Computed values

With HSE06 with spin–orbit coupling, we obtain for electron transport in MgGa$_{2}$O$_{4}$ (magnesium gallate) (space group P4$_{1}$22) a Seebeck coefficient at 600 K (doping 1e+18 per cm³) of -431 μV/K, a Seebeck coefficient at 600 K (doping 1e+19 per cm³) of -238 μV/K and a Seebeck coefficient at 600 K (doping 1e+20 per cm³) of -84 μV/K.
With HSE06 with spin–orbit coupling, we obtain for electron transport in AgGa$_{5}$Se$_{4}$S$_{4}$ (space group P$\bar{4}$2m) a Seebeck coefficient at 600 K (doping 1e+18 per cm³) of -392 μV/K, a Seebeck coefficient at 600 K (doping 1e+19 per cm³) of -206 μV/K and a Seebeck coefficient at 600 K (doping 1e+20 per cm³) of -96 μV/K.
With HSE06 with spin–orbit coupling, we obtain for p-type conduction in CaMgS$_{2}$ (space group R$\bar{3}$m) a Seebeck coefficient at 600 K (doping 1e+18 per cm³) of 617 μV/K, a Seebeck coefficient at 600 K (doping 1e+19 per cm³) of 421 μV/K, a Seebeck coefficient at 600 K (doping 1e+20 per cm³) of 244 μV/K and a Seebeck coefficient at 600 K (doping 1e+21 per cm³) of 114 μV/K.
Calculations on electrons in Sr3SnSe4 (space group P4/mmm) with r2SCAN with spin–orbit coupling (remark: The undoped crystal's own electrons and holes change the coefficient by 10 μV/K or more up to 10¹⁸ per cm³ at 900 K, and the second set's often at heavier doping and lower temperature too. Those values hang on the gap, and on giving electrons and holes the same relaxation time. r2SCAN usually makes a gap too narrow. HSE06 gives these bands a gap of 0.96 eV) yield a Seebeck coefficient at 600 K (doping 1e+18 per cm³) of -485 μV/K, a Seebeck coefficient at 600 K (doping 1e+19 per cm³) of -289 μV/K and a Seebeck coefficient at 600 K (doping 1e+20 per cm³) of -108 μV/K.
Calculations on electron transport in B$_{8}$O (space group Cm) with HSE06 with spin–orbit coupling yield a Seebeck coefficient at 600 K (doping 1e+18 per cm³) of -688 μV/K, a Seebeck coefficient at 600 K (doping 1e+19 per cm³) of -490 μV/K, a Seebeck coefficient at 600 K (doping 1e+20 per cm³) of -295 μV/K and a Seebeck coefficient at 600 K (doping 1e+21 per cm³) of -119 μV/K.
With r2SCAN with spin–orbit coupling, we obtain for electron transport in SrInTaO$_{5}$ (space group C2/c) a Seebeck coefficient at 600 K (doping 1e+18 per cm³) of -490 μV/K, a Seebeck coefficient at 600 K (doping 1e+19 per cm³) of -295 μV/K and a Seebeck coefficient at 600 K (doping 1e+20 per cm³) of -123 μV/K.
With r2SCAN with spin–orbit coupling, we obtain for holes in YMgTl (space group P-62m) (remark: The undoped crystal's own electrons and holes change the coefficient by 10 μV/K or more up to 10²⁰ per cm³ at 300 K, up to 10²⁰ at 600 K and up to 10²¹ at 900 K, and the second set's often at heavier doping and lower temperature too. Those values, of which some even have their sign reversed, hang on the overlap, and on giving electrons and holes the same relaxation time. r2SCAN can close a real gap. HSE06 gives these bands no gap) a Seebeck coefficient at 600 K (doping 1e+18 per cm³) of -35 μV/K, a Seebeck coefficient at 600 K (doping 1e+19 per cm³) of -34 μV/K, a Seebeck coefficient at 600 K (doping 1e+20 per cm³) of -22 μV/K and a Seebeck coefficient at 600 K (doping 1e+21 per cm³) of 46 μV/K.
Calculations on p-type conduction in Ca$_{2}$Al$_{2}$O$_{5}$ (dicalcium aluminate) (space group Ima2) with r2SCAN with spin–orbit coupling yield a Seebeck coefficient at 600 K (doping 1e+18 per cm³) of 660 μV/K, a Seebeck coefficient at 600 K (doping 1e+19 per cm³) of 461 μV/K, a Seebeck coefficient at 600 K (doping 1e+20 per cm³) of 264 μV/K and a Seebeck coefficient at 600 K (doping 1e+21 per cm³) of 85 μV/K.
Calculations on p-type conduction in BaAl$_{2}$(P$_{2}$O$_{7}$)$_{2}$ (space group P$\bar{1}$) with r2SCAN with spin–orbit coupling yield a Seebeck coefficient at 600 K (doping 1e+18 per cm³) of 784 μV/K, a Seebeck coefficient at 600 K (doping 1e+19 per cm³) of 585 μV/K, a Seebeck coefficient at 600 K (doping 1e+20 per cm³) of 387 μV/K and a Seebeck coefficient at 600 K (doping 1e+21 per cm³) of 189 μV/K.
With r2SCAN with spin–orbit coupling, we obtain for holes in Ga2Te5 (space group Cmc21) (remark: The undoped crystal's own electrons and holes change the coefficient by 10 μV/K or more up to 10¹⁹ per cm³ at 900 K, and the second set's often at heavier doping and lower temperature too. Those values hang on the gap, and on giving electrons and holes the same relaxation time. r2SCAN usually makes a gap too narrow. HSE06 gives these bands a gap of 1.12 eV) a Seebeck coefficient at 600 K (doping 1e+18 per cm³) of 675 μV/K, a Seebeck coefficient at 600 K (doping 1e+19 per cm³) of 480 μV/K, a Seebeck coefficient at 600 K (doping 1e+20 per cm³) of 286 μV/K and a Seebeck coefficient at 600 K (doping 1e+21 per cm³) of 100 μV/K.
With HSE06 with spin–orbit coupling, we obtain for electron transport in Ba$_{3}$CaBi$_{2}$O$_{9}$ (space group P$\bar{3}$m1) a Seebeck coefficient at 600 K (doping 1e+18 per cm³) of -406 μV/K, a Seebeck coefficient at 600 K (doping 1e+19 per cm³) of -216 μV/K and a Seebeck coefficient at 600 K (doping 1e+20 per cm³) of -73 μV/K.
Calculations on holes in LiBaPO4 (space group P31c) with r2SCAN with spin–orbit coupling yield a Seebeck coefficient at 600 K (doping 1e+18 per cm³) of 781 μV/K, a Seebeck coefficient at 600 K (doping 1e+19 per cm³) of 582 μV/K, a Seebeck coefficient at 600 K (doping 1e+20 per cm³) of 385 μV/K and a Seebeck coefficient at 600 K (doping 1e+21 per cm³) of 196 μV/K.